compound; symmetry; case; theory; remark; result
the reaction Ni(CH2CHCH2)2* → Ni(CH2CHCH2)(CH2CHCH)* + H* on Ni-terminated δ-Ni2Si(100) (axes b < a < c) precovered with 5.7 Cl per nm²; -; 1.05 nm² cell; rev-vdW-DF2; "this method missed its lab check on clean surfaces' barriers; it binds differently on the clean surface"; energy of the transition state less that on the clean surface, both relative to the gas 1.67 eV
a-Ga-Sn-Zn-O (Ga:Sn:Zn = 1:2:4) containing an H_i defect; -; mean value over the sites; HISS; "a learned potential made the glass; not checked against measurements"; "transition level below conduction band (+1/-1) -0.03 eV; transition level below conduction band (+1/-1, after any downhill hop at each charge) -0.03 eV; transition level below conduction band (+1/-1, counting only the hydride at -1) -0.52 eV"
Fe6 cluster adsorbed on clean GaN(10-10); -; no reaction with the surface; rev-vdW-DF2; "the same calculation in r2SCAN+rVV10 missed its lab check; a larger cell may hold a lower, longer shape; the flat form isn't level"; energy of the heaped or upright form less the flat-lying form 0.10 eV
bare W(110); -; ordered monolayer of the carboxylic acid C7H5F9O2 (R-COOH → RCOO* + ½ H2, R = 1H,1H,2H,2H-perfluorohexyl); optB88-vdW on rev-vdW-DF2 geometries; "not checked against measurements; a small difference, which magnifies errors; at one density or more, a carboxylate has bent over, and binds through its carbon too"; "reaction energy per added molecule (on going from 2.36 to 2.83 per nm², negative if favourable) -2.1 eV; reaction energy per added molecule (on going from 2.83 to 3.54 per nm², negative if favourable) -3.3 eV"
Mo-Al compound Mo3Al; Pm-3n; Au diffusion by exchange with a vacancy, substitutional on the Mo site, paired with V_Mo; RPBE on r²SCAN geometries; not checked against measurements; solute-vacancy binding energy (positive if they attract) 1.35 eV
gas-phase dissociative electron attachment e⁻ + MgH(NEt2) → Mg(NEt2) + H⁻; -; -; ωB97M-V//ωB97X-D3(BJ); not checked against measurements; thermochemical threshold energy at 0 K 2.39 eV
interstitial La atom in normal-density a-SiO2 generated by bond switching; -; for q = 0, averaged over cells with only the lowest-energy site of each counted; DFT-r2SCAN; "not checked against measurements; the glass is a bond-switching model"; "solution energy (against bulk La) 0.34 eV; solution energy (against a free La atom) -3.59 eV"
β-gallium oxide; -; Zr_{Ga}-Va_{O} associate, Ga site with 6 O at avg. 2.00 Å and O site with 4 Ga at avg. 2.01 Å, spin moment 1 μB for charge +2 and 0 μB for charge +1, metastable state at charges +2 and +1; HSE06 + one-dimensional multiphonon theory; "one charge is never the lowest (negative U); the pair isn't bound at some charges; near or past the s-wave limit, so it only shows fast capture; such values missed their lab check badly, and real capture can be far faster"; "direct multiphonon capture cross-section at 300 K (electron capture at charge +2) 1.7e-13 cm²; direct multiphonon capture cross-section at 150 K (electron capture at charge +2) 1.4e-13 cm²; direct multiphonon capture cross-section at 450 K (electron capture at charge +2) 2.1e-13 cm²; direct multiphonon capture coefficient at 300 K (electron capture at charge +2) 3.7e-06 cm³/s; activation energy of the capture cross-section near 300 K (electron capture at charge +2) 0.01 eV"
monoclinic HfO2(001) on amorphous SiO2; -; "Si atom (bonded to 3 O at 1.61 to 1.67 Å and 1 Si at 2.38 Å; 1.4 Å from the defect's centre; 0.9 Å into the amorphous SiO2 from the interface) at an O vacancy (charge 0; 1.9 Å into the amorphous SiO2 from the interface) in a stack"; r²SCAN ΔSCF on HSE06 geometries; "atoms' shifts narrowly missed their lab check; one small model of the interface; the frozen core made Si's shifts 12% too large in test molecules"; core-level Si 2p binding-energy shift (relative to the mean line inside the amorphous SiO2 without the defect) -1.43 eV
cubic yttrium oxide; Ia-3; Zr_{Y} center, Y site with O coordination number 6 and average bond distance 2.28 Å, supercell moment 1 μB for charge 0, 0 μB for charge -1, metastable atomic arrangement for charge 0; DFT-r2SCAN; this method missed its lab check; "transition level above valence band (0/-1) 4.53 eV; transition level below conduction band (0/-1) 0.14 eV"
cassiterite (tin dioxide); -; Cd_{Sn} center, total magnetic moment 2 μB for q = 0 and 1 μB for q = -1; DFT-r2SCAN; "the carrier changes its orbital on the way; such barriers missed their lab check, and real ones can be far lower"; "Marcus capture barrier (electron capture at charge 0) 0.41 eV; classical capture barrier from the configuration-coordinate curves (hole capture at charge -1) 0.01 eV; Marcus capture barrier (hole capture at charge -1) 0.01 eV"
(111) surface of β-PbF2; -; reaction Pb(CH3)* + F* + CH4(g) → Pb(CH3)2* + HF(g) at a top Pb atom (originally bonded to 7 F), periodic surface cell, 1.35 nm² in area; RPBE//r²SCAN+rVV10; "not checked against measurements; may include a rearrangement of the surface"; reaction energy of the ligand's uptake 0.57 eV